Computed values

an N vacancy near the interface of Si3N4 on the polar faces of GaN, 6.0 Å into the GaN from interface 2, the N face, (000-1), of GaN against Si3N4; r²SCAN (remark: one site in one model; shallow levels aren't counted); stable charge state across the GaN band gap 1 e